Calculations on P42/mnm MgSb2O6(100) on a Fm-3m BaS(100) substrate with r²SCAN+rVV10 with HSE06 band edges yield a valence band lineup (MgSb2O6 measured from BaS) of -1.40 eV and a conduction band lineup (MgSb2O6 measured from BaS) of -1.19 eV.
With r²SCAN+rVV10 with HSE06 band edges, we obtain for P-4m2 InGaSb2(100) [zincblende (110)] on P63/mmc MoSe2(0001) a valence band lineup (InGaSb2 measured from MoSe2) of 0.734 eV.
With r²SCAN+rVV10 with HSE06 band edges, we obtain for P-3m1 BaMg2Bi2(0001) on a F-43m ZnTe(110) substrate a valence band lineup (BaMg2Bi2 measured from ZnTe) of 0.926 eV and a conduction band lineup (BaMg2Bi2 measured from ZnTe) of -0.537 eV.
Calculations on P-43m Cu3VSe4(110) on a Fd-3m Si(110) substrate, coincidence cell 2 with r²SCAN+rVV10 with HSE06 band edges yield a valence band lineup (Cu3VSe4 measured from Si) of -0.394 eV and a conduction band lineup (Cu3VSe4 measured from Si) of 0.187 eV.
Calculations on F-43m BP(110) on a C2/m As2Te3(201) substrate with r²SCAN+rVV10 with HSE06 band edges yield a valence band lineup (BP measured from As2Te3) of -0.570 eV and a conduction band lineup (BP measured from As2Te3) of 0.715 eV.
With r²SCAN+rVV10 with HSE06 band edges, we obtain for Fm-3m Li2S(110) on a Cmcm Sr2Ta2O7(010) substrate a valence band lineup (Li2S measured from Sr2Ta2O7) of 2.89 eV and a conduction band lineup (Li2S measured from Sr2Ta2O7) of 2.86 eV.
Calculations on F-43m ZnTe(110) on a P42/nmc HfO2(100) substrate with r²SCAN+rVV10 with HSE06 band edges yield a valence band lineup (ZnTe measured from HfO2) of 2.89 eV and a conduction band lineup (ZnTe measured from HfO2) of -1.38 eV.
With r²SCAN+rVV10 with HSE06 band edges, we obtain for P-3m1 CaI2(0001) on a F-43m GaAs(111)A substrate, coincidence cell 3 a valence band lineup (CaI2 measured from GaAs) of -2.54 eV and a conduction band lineup (CaI2 measured from GaAs) of 0.433 eV.
With r²SCAN+rVV10 with HSE06 band edges, we obtain for Fm-3m CrN(100) on a Pn-3m SiC2N4(100) substrate a valence band lineup (CrN measured from SiC2N4) of 1.48 eV and a conduction band lineup (CrN measured from SiC2N4) of -2.46 eV.
Calculations on P42/mnm MgF2(101) on a Fm-3m NaF(100) substrate, coincidence cell 2 with r²SCAN+rVV10 with HSE06 band edges yield a valence band lineup (MgF2 measured from NaF) of -0.547 eV and a conduction band lineup (MgF2 measured from NaF) of 0.248 eV.
With r²SCAN+rVV10 with HSE06 band edges, we obtain for F-43m BeTe(100) on a Fm-3m NaCl(100) substrate a valence band lineup (BeTe measured from NaCl) of 4.82 eV and a conduction band lineup (BeTe measured from NaCl) of 0.518 eV.
Calculations on R-3m RbSmSe2(10-14) on a R3m GeTe(11-20) substrate with r²SCAN+rVV10 with HSE06 band edges (remark: 4f levels left out) yield a valence band lineup (RbSmSe2 measured from GeTe) of -1.04 eV and a conduction band lineup (RbSmSe2 measured from GeTe) of 0.771 eV.